r²SCAN molecular dynamics gives the recoil ejection of Mo from the surface of initially bare Mo(110), then modified (added N: 3.6 per nm²) (kick along the outward normal to the Mo atom, which has 10 Mo-Mo and 1 Mo-N bonds to the surface and lies 1.08 Å below the highest atom, 0.84 nm² cell at 0 K, one trajectory after a recoil of 11.49 eV) an elevation of Mo relative to its starting height at an elapsed time of 10.65 fs of 0.50 Å, an elevation of Mo relative to its starting height at an elapsed time of 22.99 fs of 1.04 Å, an elevation of Mo relative to its starting height at an elapsed time of 36.33 fs of 1.57 Å, an elevation of Mo relative to its starting height at an elapsed time of 48.32 fs of 2.02 Å, an elevation of Mo relative to its starting height at an elapsed time of 64.24 fs of 2.55 Å and an elevation of Mo relative to its starting height at an elapsed time of 81.08 fs of 3.04 Å.